DFT results

α-cristobalite SiO2(101) surface with 4.9 single silanol groups/nm², reaction O-SiCl3* + H2O2 → O-SiCl2(OOH)* + HCl (co-reactant's ligand exchange; following O-H* + SiCl4 → O-SiCl3* + HCl; the grafted Si is bonded to one O of the surface), simulation box cross-sectional area: 1.63 nm2 by transition-state theory on HSE06-D3(BJ)//r2SCAN+rVV10 (remark: r2SCAN+rVV10 missed its lab check on barriers) => log10 k for the surface reaction of the adsorbed reactant (k in s⁻¹, 300 °C) 3.2, log10 k for the surface reaction of the adsorbed reactant (k in s⁻¹, 400 °C) 4.3